Computed values

Task: estimate the HSE result for substitutional vanadium on the boron site in BN (F-43m, no. 216) (charge 0, spin 1, about Td symmetry, nucleus: B with 4 N at 1.56 to 1.57 Å, 4.42 Å from the atom with the most spin, mean of 12 alike).
Answer: quadrupole coupling eQVzz/h of ¹¹B 0.02 MHz and net spin on the atom (in its Voronoi cell) 0.000 electrons